First-principles data

SrGe$_{2}$BrCl$_{5}$ (Cm, monoclinic) was studied in DFT (LDA) (remark: doubtful: it includes the strain energy of another functional's geometry), where its E$_{form}$ equals -1.5 eV atom⁻¹.
WVPd$_{4}$ (P4/mmm, tetragonal) was studied in DFT (r2SCAN), where its atomic volume equals 15 A^3/atom.